Computed values

Cu substituted for Ir at the metastable coincidence heterointerface between (110)-oriented IrAl and O-terminated (0001)-oriented α-quartz SiO2, areal solute density 1/1.27 nm⁻², commensurate 10:6 surface cells, θ = 0°, ε(SiO2) = 1.4%, -0.6%
functional: DFT-r2SCAN
remark: not checked against measurements; an idealized interface, with no sites tried inside the SiO2; the partner has distorted; the clean interface may be only metastable; the host has moments that may be an artifact; the conductor would break within itself first; the fracture surfaces are metastable; the bare oxygen-rich face may have a lower form
free-surface segregation energy from a substitutional site in bulk IrAl (negative if bound), solute on the IrAl fracture surface: -2.03 eV